Calculated properties

Formula & Case & Functional & Remark & Energy of the transition state less that on the clean surface, both relative to the gas [eV] \\
\hline
NH$_{3}$* → NH$_{2}$* + H* step on an Ru(0001) slab with 3.1 Me-amd per nm² already adsorbed & 1.59 nm² cell, Me-amd: N,N'-dimethylacetamidinate & r²SCAN+rVV10//rev-vdW-DF2 & the same calculation in rev-vdW-DF2 missed its lab check on clean surfaces' barriers; the clean surface's cell may differ in width & 0.66 \\
the reaction Mo((CH3)3CN)2Cl2* → Mo((CH3)3CN)2Cl* + Cl* on Mo(110) precovered with 11.4 O per nm² & 1.75 nm² cell & optB88-vdW//rev-vdW-DF2 & the same calculation in rev-vdW-DF2 missed its lab check on clean surfaces' barriers; the layer has a lower arrangement that the search missed; the barrier may be too high, as the path starts above the reactants' lowest state; the layer rearranges into a higher form than its reference, and a lower one may exist; the clean surface's value is doubtful & 4.01 \\
reaction Ir(CH2CHCHCH2)(Cp)* + O* → Ir(cyclo[CCHCHCHCH])(CH2CHCHCH2)* + OH* on Ir(211) precovered with 7.7 O per nm² & periodic surface cell of 1.82 square nanometres & RPBE//rev-vdW-DF2 & the clean surface's cell may differ in width & 3.88 \\
reaction Ni(Me-amd)2* → Ni(Me-amd)* + Me-amd* on Al/Ni-terminated NiAl(110) precovered with 2.4 Me-amd per nm² & 1.64 nm² cell, Me-amd: N,N'-dimethylacetamidinate & r²SCAN+rVV10//rev-vdW-DF2 & the same calculation in rev-vdW-DF2 missed its lab check on clean surfaces' barriers; the barrier may be far too high, as the path may not begin at the reactant's lowest pose; the saddle has no imaginary mode on a rigid slab; it binds differently on the clean surface & 1.64 \\
splitting of surface-bound AlH(CH$_{3}$)$_{2}$ into adsorbed Al(CH$_{3}$)$_{2}$ and one hydrogen adatom on the aluminum-terminated (110) face of Al$_{3}$Ta precovered with 8.6 chlorine atoms per square nanometer & periodic surface cell of 1.4 square nanometres & RPBE//rev-vdW-DF2 & the layer has a lower arrangement that the search missed; the surface itself rearranges; counts from the reactant's rearranged layer; may include a further rebuilding of the surface; the barrier may be too low, as DFT didn't follow the whole path; it binds differently on the clean surface & 0.98 \\
reaction Co(iPr-amd)2* → Co(CH3CH(CH2)NC(CH3)NCH(CH3)CH3)(iPr-amd)* + H* on Co/Si-terminated CoSi(100) precovered with 2.6 CH3 per nm² & 1.56 nm² cell, iPr-amd: N,N'-diisopropylacetamidinate & optB88-vdW//rev-vdW-DF2 & the same calculation in rev-vdW-DF2 missed its lab check on clean surfaces' barriers; the clean surface was searched harder than the layer & 1.51 \\
O$_{2}$* splitting into 2 O* on Rh(211) precovered with 1.7 hfac per nm² & 1.78 nm² cell, hfac: hexafluoroacetylacetonate & optB88-vdW//rev-vdW-DF2 & the same calculation in rev-vdW-DF2 missed its lab check on clean surfaces' barriers; the layer has a lower arrangement that the search missed; the search may have missed a lower arrangement of the layer; the clean surface's cell may differ in width & 0.18 \\
the reaction Ru(tmm)(CO)3* → Ru(CH2C(CH)CH2)(CO)3* + H* on Al-terminated RuAl(100) precovered with 14.9 Al per nm² & 1.61 nm² cell, tmm: trimethylenemethane & optB88-vdW//rev-vdW-DF2 & the same calculation in rev-vdW-DF2 missed its lab check on clean surfaces' barriers; the surface itself rearranges; the layer is metastable; a lower path, on which other bonds change too, may exist; it binds differently on the clean surface & 0.07 \\
reaction NiCp2* → Ni(Cp)* + (Cp)* on Ni/Si-terminated NiSi(111) precovered with 3.9 I per nm² & periodic surface cell of 1.54 square nanometres & r²SCAN+rVV10//rev-vdW-DF2 & the same calculation in rev-vdW-DF2 missed its lab check on clean surfaces' barriers; the layer rearranges into a higher form than its reference, and a lower one may exist; DFT didn't follow the whole path; the clean surface's value is doubtful & 0.36 \\
WF$_{6}$* dissociation into WF$_{5}$* and F* on the Si-terminated (112) surface of tetragonal WSi$_{2}$ with 6.4 preadsorbed Cl atoms per nm² & periodic surface cell of 1.24 square nanometres & RPBE//rev-vdW-DF2 & the layer has a lower arrangement that the search missed; the surface itself rearranges; may include a further rebuilding of the surface; it binds differently on the clean surface; the clean surface's value is doubtful & 0.85 \\
chlorine transfer to the surface (SiHCl$_{3}$* → SiHCl$_{2}$* + Cl*) on Si-terminated CoSi$_{2}$(111) with an initial Si adatom density of 16.1 nm⁻² & periodic surface cell of 1.12 square nanometres & RPBE//rev-vdW-DF2 & it binds differently on the clean surface & -0.28 \\